First-principles data

CoNiSi4 (space group P4/mmm)
functional: r²SCAN
calculated density: 5.03 g/cm^3
energy relative to competing phases: -27 meV atom⁻¹
atomisation energy per atom: 5.10 eV/atom
N(E<sub>F</sub>): 0.17 per eV per atom

CuIn3P2Te2 (space group P-4m2)
functional: r²SCAN+rVV10
calculated density: 5.46 g/cm^3
energy relative to competing phases: 12 meV atom⁻¹
atomisation energy per atom: 3.35 eV/atom

fcc lanthanum (space group Fm-3m)
functional: r²SCAN
calculated density: 6.24 g/cm^3
energy relative to competing phases: 12 meV atom⁻¹
atomisation energy per atom: 3.92 eV/atom
N(E<sub>F</sub>): 1.97 per eV per atom
measured: density 6.15 g/cm³ (fcc, 293 K); La (P63/mmc): cohesive energy 435 kJ/mol, or 4.51 eV per atom (298 K, enthalpy of atomisation)

rubidium molybdate (Rb<sub>2</sub>MoO<sub>4</sub>) (space group C2/m)
functional: r²SCAN
calculated density: 3.88 g/cm^3
energy relative to competing phases: -152 meV atom⁻¹
atomisation energy per atom: 4.92 eV/atom
measured: density 3.877 g/cm³ (I, monoclinic, X-ray powder diffraction)

scandium indium oxide ScInO<sub>3</sub> (space group Ibca)
functional: r²SCAN
calculated density: 5.51 g/cm^3
energy relative to competing phases: 30 meV atom⁻¹
atomisation energy per atom: 5.80 eV/atom

Cd1 Mn1 O6 Te1 (space group P312)
functional: r²SCAN+U
calculated density: 6.05 g/cm^3
energy relative to competing phases: -58 meV atom⁻¹

lanthanum molybdenum nitride LaMoN<sub>2</sub> (space group Pnma), NM calculation
functional: r²SCAN
calculated density: 7.82 g/cm^3
atomisation energy per atom: 5.88 eV/atom
N(E<sub>F</sub>): 0.071 per eV per atom

nickel selenite (NiSeO<sub>3</sub>) (space group Pnma)
functional: r²SCAN+U
calculated density: 5.59 g/cm^3
energy relative to competing phases: 17 meV atom⁻¹

calcium hafnium oxide Ca<sub>2</sub>Hf<sub>7</sub>O<sub>16</sub> (space group R-3)
functional: r²SCAN+rVV10
calculated density: 8.71 g/cm^3
energy relative to competing phases: 5 meV atom⁻¹
atomisation energy per atom: 7.67 eV/atom
measured: density 8.346 g/cm³ (powder)

copper indium phosphide Cu<sub>4</sub>InP<sub>10</sub> (space group R3m)
functional: r²SCAN
calculated density: 4.15 g/cm^3
energy relative to competing phases: 31 meV atom⁻¹
atomisation energy per atom: 3.62 eV/atom
N(E<sub>F</sub>): 0.31 per eV per atom

Ti-Au-Be compound Ti<sub>2</sub>AuBe<sub>2</sub> (space group P4/mbm)
functional: r²SCAN
calculated density: 7.83 g/cm^3
energy relative to competing phases: -45 meV atom⁻¹
atomisation energy per atom: 4.46 eV/atom
N(E<sub>F</sub>): 0.45 per eV per atom

nickel chromium telluride Ni<sub>2</sub>CrTe<sub>3</sub> (space group P2<sub>1</sub>/m)
functional: r²SCAN+rVV10
calculated density: 6.91 g/cm^3
energy relative to competing phases: 54 meV atom⁻¹
atomisation energy per atom: 3.72 eV/atom
N(E<sub>F</sub>): 0.41 per eV per atom

Zr<sub>2</sub>CSe MAX phase
functional: GGA-PBEsol
calculated density: 7.11 g/cm^3
energy relative to competing phases: -122 meV atom⁻¹
N(E<sub>F</sub>): 0.15 per eV per atom

As4 Ge1 Si1 Zn2 (space group I-4)
functional: r²SCAN+rVV10
calculated density: 5.07 g/cm^3
energy relative to competing phases: 0 meV atom⁻¹
atomisation energy per atom: 3.30 eV/atom

Mg(SH)I (space group P63mc)
functional: r²SCAN+rVV10
calculated density: 3.37 g/cm^3
energy relative to competing phases: 20 meV atom⁻¹
atomisation energy per atom: 3.10 eV/atom

Ca2 Cl3 F1 (space group Ibam)
functional: r²SCAN+rVV10
calculated density: 2.72 g/cm^3
energy relative to competing phases: 60 meV atom⁻¹
atomisation energy per atom: 4.67 eV/atom

CaLaCrTiO6 (space group Pc)
functional: r²SCAN+U
calculated density: 5.40 g/cm^3
energy relative to competing phases: 2 meV atom⁻¹

La3Cu4 (space group Immm)
functional: r²SCAN
calculated density: 6.85 g/cm^3
energy relative to competing phases: 12 meV atom⁻¹
atomisation energy per atom: 4.07 eV/atom
N(E<sub>F</sub>): 0.71 per eV per atom

Ca2 Ge2 O10 Ti1 Zr1 (space group P-1)
functional: r²SCAN+rVV10
calculated density: 4.36 g/cm^3
energy relative to competing phases: 17 meV atom⁻¹
atomisation energy per atom: 6.22 eV/atom

scandium zirconium antimonide ScZr<sub>2</sub>Sb (space group Cmcm)
functional: r²SCAN
calculated density: 6.17 g/cm^3
energy relative to competing phases: 0 meV atom⁻¹
atomisation energy per atom: 5.11 eV/atom
N(E<sub>F</sub>): 0.89 per eV per atom

CsTaN2 (space group I-42d)
functional: r²SCAN
calculated density: 6.66 g/cm^3
energy relative to competing phases: -250 meV atom⁻¹
atomisation energy per atom: 5.68 eV/atom

CuNb2O6 (space group Pbcn)
functional: r²SCAN+U
calculated density: 5.63 g/cm^3
energy relative to competing phases: -3 meV atom⁻¹
measured: CuNb2O6 (phase not stated): density 5.6 g/cm³

calcium tantalum oxide Ca<sub>4</sub>Ta<sub>2</sub>O<sub>9</sub> (space group P-3c1)
functional: r²SCAN
calculated density: 5.48 g/cm^3
energy relative to competing phases: 16 meV atom⁻¹
atomisation energy per atom: 6.65 eV/atom

lithium actinium tantalum oxide LiAc<sub>2</sub>TaO<sub>6</sub> (space group P2<sub>1</sub>/c)
functional: r²SCAN
calculated density: 9.10 g/cm^3
energy relative to competing phases: -28 meV atom⁻¹
atomisation energy per atom: 6.73 eV/atom

As1 In2 S1 (space group P4/mmm)
functional: r²SCAN+rVV10
calculated density: 6.34 g/cm^3
energy relative to competing phases: 75 meV atom⁻¹
atomisation energy per atom: 3.32 eV/atom
N(E<sub>F</sub>): 0.22 per eV per atom

Nb-Co-Ru compound NbCoRu (space group Imma)
functional: r²SCAN
calculated density: 9.83 g/cm^3
energy relative to competing phases: 118 meV atom⁻¹
atomisation energy per atom: 5.91 eV/atom
N(E<sub>F</sub>): 0.91 per eV per atom

cadmium sulphide (CdS) (space group P6<sub>2</sub>22)
functional: r²SCAN
calculated density: 5.33 g/cm^3
energy relative to competing phases: 93 meV atom⁻¹
atomisation energy per atom: 2.73 eV/atom
measured: CdS (P63mc): cohesive energy 132 kcal/mol; CdS (phase not stated): density 4.82 g/cm³ (single crystal, hexagonal, class 6mm)

gadolinium tantalate (GdTaO<sub>4</sub>) (space group P2/c)
functional: r²SCAN+rVV10
calculated density: 8.91 g/cm^3
energy relative to competing phases: -69 meV atom⁻¹
atomisation energy per atom: 7.57 eV/atom

Ca1 Co3 O14 P4 (space group P2<sub>1</sub>/c)
functional: r²SCAN+U
calculated density: 3.78 g/cm^3
energy relative to competing phases: -1 meV atom⁻¹

tetragonal CaN2Nb (space group I41/amd, No. 141)
functional: r²SCAN
calculated density: 5.55 g/cm^3
energy relative to competing phases: 184 meV atom⁻¹
atomisation energy per atom: 5.73 eV/atom
N(E<sub>F</sub>): 0.36 per eV per atom

Ba-Zn compound Ba<sub>5</sub>Zn<sub>2</sub> (space group C2/c)
functional: r²SCAN+rVV10
calculated density: 4.21 g/cm^3
energy relative to competing phases: 46 meV atom⁻¹
atomisation energy per atom: 2.15 eV/atom
N(E<sub>F</sub>): 0.91 per eV per atom

Ti4NiAg (space group P4/mmm)
functional: r²SCAN
calculated density: 6.27 g/cm^3
energy relative to competing phases: -2 meV atom⁻¹
atomisation energy per atom: 4.54 eV/atom
N(E<sub>F</sub>): 0.68 per eV per atom